DFT results

Cs7O [P-6m2, no. 187], at the r2SCAN equilibrium geometry | r2SCAN + SOC + Boltzmann transport with a constant relaxation time (remark: the same calculation in r2SCAN missed its lab check on Hall coefficients for a constant mean free path) | ordinary weak-field Hall coefficient at 295 K (negative if electron-like) (field along a) -19.8 ×10⁻¹⁰ m³/C | ordinary weak-field Hall coefficient at 295 K (negative if electron-like) (field along c) -8.43 ×10⁻¹⁰ m³/C | ordinary weak-field Hall coefficient at 295 K (negative if electron-like) (averaged over directions) -16.0 ×10⁻¹⁰ m³/C
Zr5Al3C [P63/mcm, no. 193], at the r2SCAN equilibrium geometry | LAK + Boltzmann transport with a constant mean free path (remark: the same calculation in r2SCAN missed its lab check; so anisotropic that a polycrystal's value can lie far from the mean) | ordinary weak-field Hall coefficient at 295 K (negative if electron-like) (field along a) -5.23 ×10⁻¹⁰ m³/C | ordinary weak-field Hall coefficient at 295 K (negative if electron-like) (field along c) 15.1 ×10⁻¹⁰ m³/C | ordinary weak-field Hall coefficient at 295 K (negative if electron-like) (averaged over directions) 1.56 ×10⁻¹⁰ m³/C
YZnGe [P63/mmc, no. 194], at the r2SCAN equilibrium geometry | r2SCAN + Boltzmann transport with a constant relaxation time (remark: this method missed its lab check on Hall coefficients for a constant mean free path; the mean Hall coefficient's sign depends on the scattering that is assumed) | ordinary weak-field Hall coefficient at 295 K (negative if electron-like) (field along a) 1.85 ×10⁻¹⁰ m³/C | ordinary weak-field Hall coefficient at 295 K (negative if electron-like) (field along c) 4.57 ×10⁻¹⁰ m³/C | ordinary weak-field Hall coefficient at 295 K (negative if electron-like) (averaged over directions) 2.76 ×10⁻¹⁰ m³/C
TaBe3 [R-3m, no. 166], at the r2SCAN equilibrium geometry | r2SCAN + SOC + Boltzmann transport with a constant mean free path (remark: the same calculation in r2SCAN missed its lab check; the mean Hall coefficient's sign depends on the scattering that is assumed) | ordinary weak-field Hall coefficient at 295 K (negative if electron-like) (field along a) -1.04 ×10⁻¹⁰ m³/C | ordinary weak-field Hall coefficient at 295 K (negative if electron-like) (field along c) -2.21 ×10⁻¹⁰ m³/C | ordinary weak-field Hall coefficient at 295 K (negative if electron-like) (averaged over directions) -1.43 ×10⁻¹⁰ m³/C
LaRu2As2 [I4/mmm, no. 139], at the r2SCAN equilibrium geometry | r2SCAN + SOC + Boltzmann transport with a constant mean free path (remark: the same calculation in r2SCAN missed its lab check; so anisotropic that a polycrystal's value can lie far from the mean) | ordinary weak-field Hall coefficient at 295 K (negative if electron-like) (field along a) 1.91 ×10⁻¹⁰ m³/C | ordinary weak-field Hall coefficient at 295 K (negative if electron-like) (field along c) -5.26 ×10⁻¹⁰ m³/C | ordinary weak-field Hall coefficient at 295 K (negative if electron-like) (averaged over directions) -0.484 ×10⁻¹⁰ m³/C
CuBi [Pmma, no. 51], geometry optimized at the r²SCAN level, axis convention b < a < c | LAK + Boltzmann transport with a constant relaxation time (remark: the same calculation in r2SCAN missed its lab check on Hall coefficients for a constant mean free path; without dispersion, so weakly bound layers or chains may lie too far apart; so anisotropic that a polycrystal's value can lie far from the mean) | ordinary weak-field Hall coefficient at 295 K (negative if electron-like) (field along a) 3.01 ×10⁻¹⁰ m³/C | ordinary weak-field Hall coefficient at 295 K (negative if electron-like) (field along b) -8.32 ×10⁻¹⁰ m³/C | ordinary weak-field Hall coefficient at 295 K (negative if electron-like) (field along c) 0.648 ×10⁻¹⁰ m³/C | ordinary weak-field Hall coefficient at 295 K (negative if electron-like) (averaged over directions) -1.55 ×10⁻¹⁰ m³/C
Zr3O [P6322, no. 182], at the r2SCAN equilibrium geometry | PBEsol + Boltzmann transport with a constant relaxation time (remark: the same calculation in r2SCAN missed its lab check on Hall coefficients for a constant mean free path; a component's sign depends on the scattering that is assumed; so anisotropic that a polycrystal's value can lie far from the mean) | ordinary weak-field Hall coefficient at 295 K (negative if electron-like) (field along a) 0.296 ×10⁻¹⁰ m³/C | ordinary weak-field Hall coefficient at 295 K (negative if electron-like) (field along c) 10.9 ×10⁻¹⁰ m³/C | ordinary weak-field Hall coefficient at 295 K (negative if electron-like) (averaged over directions) 3.84 ×10⁻¹⁰ m³/C
YPdAl [Pnma], r2SCAN structure, axes b < a < c | HSE06 + Boltzmann transport with a constant mean free path (remark: the same calculation in r2SCAN missed its lab check; a component's sign depends on the scattering that is assumed) | ordinary weak-field Hall coefficient at 295 K (negative if electron-like) (field along a) -2.21 ×10⁻¹⁰ m³/C | ordinary weak-field Hall coefficient at 295 K (negative if electron-like) (field along b) -6.65 ×10⁻¹⁰ m³/C | ordinary weak-field Hall coefficient at 295 K (negative if electron-like) (field along c) 4.08 ×10⁻¹⁰ m³/C | ordinary weak-field Hall coefficient at 295 K (negative if electron-like) (averaged over directions) -1.59 ×10⁻¹⁰ m³/C
HfVSi [P4/nmm, no. 129], at the r2SCAN equilibrium geometry | LAK + Boltzmann transport with a constant relaxation time (remark: the same calculation in r2SCAN missed its lab check on Hall coefficients for a constant mean free path; so anisotropic that a polycrystal's value can lie far from the mean) | ordinary weak-field Hall coefficient at 295 K (negative if electron-like) (field along a) 2.90 ×10⁻¹⁰ m³/C | ordinary weak-field Hall coefficient at 295 K (negative if electron-like) (field along c) 0.168 ×10⁻¹⁰ m³/C | ordinary weak-field Hall coefficient at 295 K (negative if electron-like) (averaged over directions) 1.99 ×10⁻¹⁰ m³/C
B27 titanium monosilicide, cell edges ordered b < c < a | r2SCAN + Boltzmann transport with electron-phonon scattering (remark: this method missed its lab check on Hall coefficients for a constant mean free path) | ordinary weak-field Hall coefficient at 295 K (negative if electron-like) (field along a) -12.4 ×10⁻¹⁰ m³/C | ordinary weak-field Hall coefficient at 295 K (negative if electron-like) (field along b) -27.3 ×10⁻¹⁰ m³/C | ordinary weak-field Hall coefficient at 295 K (negative if electron-like) (field along c) -0.573 ×10⁻¹⁰ m³/C | ordinary weak-field Hall coefficient at 295 K (negative if electron-like) (averaged over directions) -13.4 ×10⁻¹⁰ m³/C | phonon-limited Hall mobility at 295 K (from the means over directions) 66 cm²/(V s)
Y3Os8B6 [Fmmm, no. 69], r2SCAN-relaxed structure, a < b < c | r2SCAN + SOC + Boltzmann transport with a constant mean free path (remark: the same calculation in r2SCAN missed its lab check) | ordinary weak-field Hall coefficient at 295 K (negative if electron-like) (field along a) 4.41 ×10⁻¹⁰ m³/C | ordinary weak-field Hall coefficient at 295 K (negative if electron-like) (field along b) 4.88 ×10⁻¹⁰ m³/C | ordinary weak-field Hall coefficient at 295 K (negative if electron-like) (field along c) -3.78 ×10⁻¹⁰ m³/C | ordinary weak-field Hall coefficient at 295 K (negative if electron-like) (averaged over directions) 1.83 ×10⁻¹⁰ m³/C
Ba2Bi [I4/mmm], r2SCAN structure | r2SCAN + Boltzmann transport with a constant mean free path (remark: this method missed its lab check; without dispersion, so weakly bound layers or chains may lie too far apart; the mean Hall coefficient's sign depends on the scattering that is assumed; the bands' parts of the mean Hall coefficient nearly cancel, so unequal scattering could change even its sign; so anisotropic that a polycrystal's value can lie far from the mean) | ordinary weak-field Hall coefficient at 295 K (negative if electron-like) (field along a) -13.8 ×10⁻¹⁰ m³/C | ordinary weak-field Hall coefficient at 295 K (negative if electron-like) (field along c) -2.07 ×10⁻¹⁰ m³/C | ordinary weak-field Hall coefficient at 295 K (negative if electron-like) (averaged over directions) -9.92 ×10⁻¹⁰ m³/C
MgPd2 [Pnma], r2SCAN structure, axes b < a < c | r2SCAN + Boltzmann transport with a constant mean free path (remark: this method missed its lab check; so anisotropic that a polycrystal's value can lie far from the mean) | ordinary weak-field Hall coefficient at 295 K (negative if electron-like) (field along a) -5.59 ×10⁻¹⁰ m³/C | ordinary weak-field Hall coefficient at 295 K (negative if electron-like) (field along b) -2.00 ×10⁻¹⁰ m³/C | ordinary weak-field Hall coefficient at 295 K (negative if electron-like) (field along c) -1.99 ×10⁻¹⁰ m³/C | ordinary weak-field Hall coefficient at 295 K (negative if electron-like) (averaged over directions) -3.19 ×10⁻¹⁰ m³/C
CaPt2 [P63/mmc, no. 194], at the r2SCAN equilibrium geometry | LAK + Boltzmann transport with a constant relaxation time (remark: the same calculation in r2SCAN missed its lab check on Hall coefficients for a constant mean free path; a component's sign depends on the scattering that is assumed) | ordinary weak-field Hall coefficient at 295 K (negative if electron-like) (field along a) -8.24 ×10⁻¹⁰ m³/C | ordinary weak-field Hall coefficient at 295 K (negative if electron-like) (field along c) 4.18 ×10⁻¹⁰ m³/C | ordinary weak-field Hall coefficient at 295 K (negative if electron-like) (averaged over directions) -4.10 ×10⁻¹⁰ m³/C
La5RuPb3 [P63/mcm, no. 193], at the r2SCAN equilibrium geometry | LAK + Boltzmann transport with a constant mean free path (remark: the same calculation in r2SCAN missed its lab check; the mean Hall coefficient's sign depends on the scattering that is assumed; so anisotropic that a polycrystal's value can lie far from the mean) | ordinary weak-field Hall coefficient at 295 K (negative if electron-like) (field along a) -0.331 ×10⁻¹⁰ m³/C | ordinary weak-field Hall coefficient at 295 K (negative if electron-like) (field along c) 11.4 ×10⁻¹⁰ m³/C | ordinary weak-field Hall coefficient at 295 K (negative if electron-like) (averaged over directions) 3.58 ×10⁻¹⁰ m³/C
LaAlSi2 [P-3m1, no. 164], at the r2SCAN equilibrium geometry | PBEsol + Boltzmann transport with a constant mean free path (remark: the same calculation in r2SCAN missed its lab check; so anisotropic that a polycrystal's value can lie far from the mean) | ordinary weak-field Hall coefficient at 295 K (negative if electron-like) (field along a) -11.7 ×10⁻¹⁰ m³/C | ordinary weak-field Hall coefficient at 295 K (negative if electron-like) (field along c) -11.1 ×10⁻¹⁰ m³/C | ordinary weak-field Hall coefficient at 295 K (negative if electron-like) (averaged over directions) -11.5 ×10⁻¹⁰ m³/C
TaPt3 [Pmmn, no. 59], r²SCAN geometry, a < c < b setting | PBEsol + Boltzmann transport with a constant relaxation time (remark: the same calculation in r2SCAN missed its lab check on Hall coefficients for a constant mean free path; so anisotropic that a polycrystal's value can lie far from the mean) | ordinary weak-field Hall coefficient at 295 K (negative if electron-like) (field along a) 7.71 ×10⁻¹⁰ m³/C | ordinary weak-field Hall coefficient at 295 K (negative if electron-like) (field along b) 4.17 ×10⁻¹⁰ m³/C | ordinary weak-field Hall coefficient at 295 K (negative if electron-like) (field along c) 2.68 ×10⁻¹⁰ m³/C | ordinary weak-field Hall coefficient at 295 K (negative if electron-like) (averaged over directions) 4.86 ×10⁻¹⁰ m³/C
La2MgNi2 [P4/mbm, no. 127], at the r2SCAN equilibrium geometry | LAK + Boltzmann transport with a constant relaxation time (remark: the same calculation in r2SCAN missed its lab check on Hall coefficients for a constant mean free path) | ordinary weak-field Hall coefficient at 295 K (negative if electron-like) (field along a) -1.10 ×10⁻¹⁰ m³/C | ordinary weak-field Hall coefficient at 295 K (negative if electron-like) (field along c) -1.01 ×10⁻¹⁰ m³/C | ordinary weak-field Hall coefficient at 295 K (negative if electron-like) (averaged over directions) -1.07 ×10⁻¹⁰ m³/C
CaHg3 [P63/mmc, no. 194], at the r2SCAN equilibrium geometry | LAK + Boltzmann transport with a constant relaxation time (remark: the same calculation in r2SCAN missed its lab check on Hall coefficients for a constant mean free path; a component's sign depends on the scattering that is assumed) | ordinary weak-field Hall coefficient at 295 K (negative if electron-like) (field along a) -1.50 ×10⁻¹⁰ m³/C | ordinary weak-field Hall coefficient at 295 K (negative if electron-like) (field along c) -0.093 ×10⁻¹⁰ m³/C | ordinary weak-field Hall coefficient at 295 K (negative if electron-like) (averaged over directions) -1.03 ×10⁻¹⁰ m³/C
CaRhSn2 [Cmcm, no. 63], r²SCAN geometry, a < c < b setting | LAK + Boltzmann transport with a constant relaxation time (remark: the same calculation in r2SCAN missed its lab check on Hall coefficients for a constant mean free path; a component's sign depends on the scattering that is assumed) | ordinary weak-field Hall coefficient at 295 K (negative if electron-like) (field along a) 2.70 ×10⁻¹⁰ m³/C | ordinary weak-field Hall coefficient at 295 K (negative if electron-like) (field along b) 5.54 ×10⁻¹⁰ m³/C | ordinary weak-field Hall coefficient at 295 K (negative if electron-like) (field along c) 3.62 ×10⁻¹⁰ m³/C | ordinary weak-field Hall coefficient at 295 K (negative if electron-like) (averaged over directions) 3.95 ×10⁻¹⁰ m³/C
HfRuSi [P-62m, no. 189], at the r2SCAN equilibrium geometry | r2SCAN + Boltzmann transport with a constant relaxation time (remark: this method missed its lab check on Hall coefficients for a constant mean free path; so anisotropic that a polycrystal's value can lie far from the mean) | ordinary weak-field Hall coefficient at 295 K (negative if electron-like) (field along a) -0.543 ×10⁻¹⁰ m³/C | ordinary weak-field Hall coefficient at 295 K (negative if electron-like) (field along c) -9.24 ×10⁻¹⁰ m³/C | ordinary weak-field Hall coefficient at 295 K (negative if electron-like) (averaged over directions) -3.44 ×10⁻¹⁰ m³/C
Pd2In3 [P-3m1, no. 164], at the r2SCAN equilibrium geometry | r2SCAN + Boltzmann transport with a constant relaxation time (remark: this method missed its lab check on Hall coefficients for a constant mean free path) | ordinary weak-field Hall coefficient at 295 K (negative if electron-like) (field along a) 2.46 ×10⁻¹⁰ m³/C | ordinary weak-field Hall coefficient at 295 K (negative if electron-like) (field along c) 3.66 ×10⁻¹⁰ m³/C | ordinary weak-field Hall coefficient at 295 K (negative if electron-like) (averaged over directions) 2.86 ×10⁻¹⁰ m³/C
high-pressure monoclinic niobium trisulfide, geometry optimized at the r²SCAN level, axis convention b < a < c | PBEsol + Boltzmann transport with a constant mean free path (remark: the same calculation in r2SCAN missed its lab check; without dispersion, so weakly bound layers or chains may lie too far apart; a component's sign depends on the scattering that is assumed; so anisotropic that a polycrystal's value can lie far from the mean; numerically unsure, as it hardly conducts in one direction) | ordinary weak-field Hall coefficient at 295 K (negative if electron-like) (averaged over directions) -26.6 ×10⁻¹⁰ m³/C
rock-salt LaSe [Fm-3m], r2SCAN structure | PBEsol + Boltzmann transport with a constant relaxation time (remark: the same calculation in r2SCAN missed its lab check on Hall coefficients for a constant mean free path; without dispersion, so weakly bound layers or chains may lie too far apart) | ordinary weak-field Hall coefficient at 295 K (negative if electron-like) -3.14 ×10⁻¹⁰ m³/C
CsCl-type MgAu, at the r2SCAN equilibrium geometry | PBEsol + Boltzmann transport with a constant relaxation time (remark: the same calculation in r2SCAN missed its lab check on Hall coefficients for a constant mean free path) | ordinary weak-field Hall coefficient at 295 K (negative if electron-like) -0.595 ×10⁻¹⁰ m³/C
alpha-Zr [P63/mmc], r2SCAN structure | r2SCAN + SOC + Boltzmann transport with a constant relaxation time (remark: the same calculation in r2SCAN missed its lab check on Hall coefficients for a constant mean free path) | ordinary weak-field Hall coefficient at 295 K (negative if electron-like) (field along a) -1.79 ×10⁻¹⁰ m³/C | ordinary weak-field Hall coefficient at 295 K (negative if electron-like) (field along c) 3.00 ×10⁻¹⁰ m³/C | ordinary weak-field Hall coefficient at 295 K (negative if electron-like) (averaged over directions) -0.197 ×10⁻¹⁰ m³/C
Lu3Ir [Pnma, no. 62], r2SCAN-relaxed structure, c < a < b | r2SCAN + SOC + Boltzmann transport with a constant relaxation time (remark: the same calculation in r2SCAN missed its lab check on Hall coefficients for a constant mean free path; the mean Hall coefficient's sign depends on the scattering that is assumed) | ordinary weak-field Hall coefficient at 295 K (negative if electron-like) (field along a) -1.12 ×10⁻¹⁰ m³/C | ordinary weak-field Hall coefficient at 295 K (negative if electron-like) (field along b) 3.71 ×10⁻¹⁰ m³/C | ordinary weak-field Hall coefficient at 295 K (negative if electron-like) (field along c) 14.5 ×10⁻¹⁰ m³/C | ordinary weak-field Hall coefficient at 295 K (negative if electron-like) (averaged over directions) 5.69 ×10⁻¹⁰ m³/C
TaBe12 [I4/mmm, no. 139], at the r2SCAN equilibrium geometry | PBEsol + Boltzmann transport with a constant mean free path (remark: the same calculation in r2SCAN missed its lab check) | ordinary weak-field Hall coefficient at 295 K (negative if electron-like) (field along a) 1.34 ×10⁻¹⁰ m³/C | ordinary weak-field Hall coefficient at 295 K (negative if electron-like) (field along c) 1.25 ×10⁻¹⁰ m³/C | ordinary weak-field Hall coefficient at 295 K (negative if electron-like) (averaged over directions) 1.31 ×10⁻¹⁰ m³/C
ScCu2Si2 [I4/mmm, no. 139], at the r2SCAN equilibrium geometry | LAK + Boltzmann transport with a constant mean free path (remark: the same calculation in r2SCAN missed its lab check) | ordinary weak-field Hall coefficient at 295 K (negative if electron-like) (field along a) 1.91 ×10⁻¹⁰ m³/C | ordinary weak-field Hall coefficient at 295 K (negative if electron-like) (field along c) 1.04 ×10⁻¹⁰ m³/C | ordinary weak-field Hall coefficient at 295 K (negative if electron-like) (averaged over directions) 1.62 ×10⁻¹⁰ m³/C
CsCu4S3 [P4/mmm, no. 123], at the r2SCAN equilibrium geometry | HSE06 + Boltzmann transport with a constant relaxation time (remark: the same calculation in r2SCAN missed its lab check on Hall coefficients for a constant mean free path; so anisotropic that a polycrystal's value can lie far from the mean; numerically unsure, as it hardly conducts in one direction) | ordinary weak-field Hall coefficient at 295 K (negative if electron-like) (field along a) 0.620 ×10⁻¹⁰ m³/C | ordinary weak-field Hall coefficient at 295 K (negative if electron-like) (field along c) 7.19 ×10⁻¹⁰ m³/C | ordinary weak-field Hall coefficient at 295 K (negative if electron-like) (averaged over directions) 2.81 ×10⁻¹⁰ m³/C
LiPtGa2 [Fm-3m, no. 225], at the r2SCAN equilibrium geometry | HSE06 + Boltzmann transport with a constant relaxation time (remark: the same calculation in r2SCAN missed its lab check on Hall coefficients for a constant mean free path) | ordinary weak-field Hall coefficient at 295 K (negative if electron-like) 1.36 ×10⁻¹⁰ m³/C
Zr2Cu [C2/m, no. 12], r2SCAN-optimized geometry with lattice parameters b < c < a | r2SCAN + SOC + Boltzmann transport with a constant mean free path (remark: the same calculation in r2SCAN missed its lab check; the mean Hall coefficient's sign depends on the scattering that is assumed) | ordinary weak-field Hall coefficient at 295 K (negative if electron-like) (averaged over directions) 0.105 ×10⁻¹⁰ m³/C